We ran r2SCAN+rVV10 on monoclinic SiAs (remark: without LO-TO splitting) and found that its top zone-centre optical mode is 521 cm^-1. When cubic double perovskite Sr2AlSbO6 is calculated with DFT-HSE06, the theoretical minimum direct energy gap is 4.13 eV. We ran DFT-HSE06 on orthorhombic CeBiO3(IO3) (Pca21) and found that its theoretical minimum direct energy gap is 2.83 eV and its theoretical band gap with SOC is 2.58 eV. We ran r2SCAN+rVV10 on Cs2AgSbCl6 double perovskite (Fm-3m) and found that its net magnetization is 0.00 μB per atom.